compound  system  method  remark  result
threefold-coordinated Si with back bonds to one Ge, one O and one Si near the interface of HfO<sub>2</sub>/SiO<sub>2</sub> on Si-strained Si<sub>0.5</sub>Ge<sub>0.5</sub>(001)  0.7 Å into the Si0.5Ge0.5 from interface 1, the upper (001) face of Si0.5Ge0.5 against SiO2, total charge 0, reaction: Si-H → H in one of that atom's back bonds  r²SCAN + harmonic transition-state theory  one path at one site in one model; only H's modes are counted, with one too many at the saddle; no tunnelling; the same calculation in HSE06 missed its lab check  hydrogen/deuterium rate ratio of the forward reaction at 125 °C 1.3; hydrogen/deuterium rate ratio of the forward reaction at 400 °C 1.1
N vacancy near the interface of Si<sub>3</sub>N<sub>4</sub> on the polar faces of Al<sub>0.25</sub>Ga<sub>0.75</sub>N  0.8 Å into the Al0.25Ga0.75N from interface 2, the N face, (000-1), of Al0.25Ga0.75N against Si3N4, total charge +2, reaction: H in the N vacancy → the vacancy + H on a nearby anion  r²SCAN + harmonic transition-state theory  one path at one site in one model; only H's modes are counted; no tunnelling; not checked against measurements  hydrogen/deuterium rate ratio of the forward reaction at 125 °C 1.7; hydrogen/deuterium rate ratio of the forward reaction at 400 °C 1.5; factor by which the reverse reaction is faster with hydrogen than with deuterium at 125 °C 4.7; factor by which the reverse reaction is faster with hydrogen than with deuterium at 400 °C 2.6